First-principles data

NiSi (No. 62), Ni randomly substituted for Si, defect-to-lattice-site ratio 12.0:100, corresponding to 24% of the silicon positions; PBEsol (remark: the lattice partly rebuilt itself on relaxing; a cell changed shape, which a film might not allow); root-mean-square displacement of the atoms from their lattice sites 0.61 Å; largest principal strain against the perfect crystal at equal volume (in any cell, uncertain by up to 2 points) 25.8 %
S–Ta pair (neutral atoms, isolated), screened-to-unscreened ratio of the internuclear potential, for the lowest state found; scalar-relativistic r²SCAN (remark: not checked against measurements; lacks spin-orbit coupling, which matters here); screening function (0.9 Å apart) 0.0106; screening function (1 Å apart) 0.00734; screening function (1.1 Å apart) 0.00511; screening function (1.2 Å apart) 0.00352; screening function (1.3 Å apart) 0.00237; screening function (1.4 Å apart) 0.00145
amorphous indium-zinc oxide (1:3 In:Zn), Zn atom (with a share of the trapped electrons; neighbours O at 1.92 and 1.94 Å; nearest metal Zn at 2.39 Å; 1.74 Å from the defect) at an O vacancy holding one H (charge -1; as H on metal; the missing O was bonded to 1 In and 3 Zn; nearest metals Zn at 1.5 Å, Zn at 1.7 Å, Zn at 1.8 Å, Zn at 2.6 Å and Zn at 2.9 Å); r²SCAN (remark: a learned potential made the glass; metals trap two of the electrons, and in HSE06 such forms are almost never as stable as charge +1); gain of s electrons in the atom's sphere (relative to the same atom without the defect) 0.18
gaseous TiCpMe3, name: (cyclopentadienyl)trimethyltitanium; r²SCAN-D4//ωB97X-D3(BJ) (remark: not checked against measurements); vertical ionization energy 8.53 eV; adiabatic ionization energy (the cation is rearranged) 6.49 eV; vertical electron affinity 0.08 eV; adiabatic electron affinity 0.52 eV; anion vertical detachment energy 0.80 eV